DFT results

1. LaNa2O6I (R-3), under biaxial strain of -2% in the (11-20) plane: MACE-MPA-0 (machine-learned potential) atomic volume 13.8 Å3/atom
2. InCd2KTe3Se (Cm): DFT (r2SCAN) atomic volume 35.5 Å3/atom
3. Hg3ZnSTe3 (Amm2): PET-OMat-S (machine-learned potential) atomic volume 32.4 Å3/atom
4. GaIn2P2As (I-4m2), under biaxial strain of +3% in the (001) plane: PET-MAD-S 1.6+D3(BJ) (machine-learned potential) atomic volume 24.9 Å3/atom